DFT results

luzonite Ga$_{0.75}$Al$_{0.25}$As, Sn dopant on an As site, an ordered alloy; DD-RSH-CAM (remark: this method missed its lab check); (+/0) level relative to the valence band maximum: 0.16 eV; (+/0) level's depth below the conduction band minimum: 1.73 eV; (0/-) level relative to the valence band maximum: 0.47 eV; (0/-) level's depth below the conduction band minimum: 1.42 eV
gallium zinc oxide (amorphous, 5 Ga per 1 Zn), O atom (neighbours Ga at 1.86 Å (which has 4 O), Ga at 1.90 Å (5 O), Ga at 2.13 Å (5 O), Zn at 2.15 Å (3 O); 3.45 Å from the defect) at an O vacancy (charge 0; the missing O was bonded to 2 Ga and 1 Zn; nearest metals Zn at 1.6 Å, Ga at 1.7 Å, Ga at 1.7 Å, Ga at 3.2 Å and Ga at 3.7 Å); LAK on r²SCAN geometries (remark: such values missed their lab check; a learned potential made the glass); C_Q (e²qQ/h) of ¹⁷O: -1.73 MHz; asymmetry parameter η of the electric field gradient tensor: 0.52
α-cristobalite SiO$_{2}$(101) surface with 4.9 single silanol groups per nm², band of the C-H stretch of CH bonded to two C and Hf (5 modes per cell) at the reacting site before the step O-Hf(C5H5)(NMe2)(OH)* + H2O → O-Hf(C5H5)(OH)2* + HNMe2 (earlier: HfCp(NMe2)3 binds at O-H and loses NMe2 as HNMe2, then H2O replaces the grafted group's NMe2 with OH, releasing HNMe2), 1.6 nm² cell; PBEsol (remark: not checked against measurements; rough, from few k-points); in-plane infrared intensity I$_{x}$ + I$_{y}$ per cell: 8.8 km/mol
reaction SiN(C(CH3)(NCH(CH3)2))(CH(CH3)2)* → iPr-amd* + Si* on Ni/Si-terminated NiSi(010) (axes b < a < c), iPr-amd: N,N'-diisopropylacetamidinate; rev-vdW-DF2 (remark: the surface itself rearranges); N-Si bond length in the transition state (breaking bond): 2.23 angstrom; transition-state imaginary-mode wavenumber with immobile slab atoms, sign dropped: 60 cm⁻¹; net Bader charge of the adsorbate at the transition state: -0.40 e; ZPE correction to the forward barrier: -0.03 eV